Calculations on Ca2CdAs2 [Cmc21, #36] with r2SCAN+rVV10 yield a bulk modulus of 48 GPa.
Calculations on Tl3LaO6 [P21/m] (gap: HSE06, wavelength: 589, thickness: 500) with an independent-particle absorption spectrum (r2SCAN, shifted to HSE06's gap) yield a theoretical height of the onset of absorption above the band gap of 0.22 eV, a refractive index at 589 nm of 2.71 and a birefringence at 589 nm of 0.182.
With r2SCAN+rVV10, we obtain for Mg2HgCdS4 [Pmn21, #31] (remark: no self-trapped carrier was found) a hole self-trapping energy of 0.00 eV.
Calculations on GaIr2O6 [P-421m, #113] with DFT (r2SCAN) yield an energy of formation of -1.2 eV/atom.
With DFT (r2SCAN), we obtain for Cu2CdSiTe2S2 [C2] a shear modulus of 27 GPa and a Young's modulus of 70 GPa.
With DFT (PBEsol), we obtain for MgZr2O5 [Cmcm] an energy of formation of -3.3 eV/atom.
With r2SCANh, we obtain for BaCuS3 [P21, #4] a theoretical band gap of 0.0 eV.
Calculations on an YZrN2(10-14) slab [R-3m, #166] with DFT (r2SCAN) (remark: on (10−14), O next to Zr, H to N) yield an energy of H2O's fragments side by side in r2SCAN of -1.14 eV.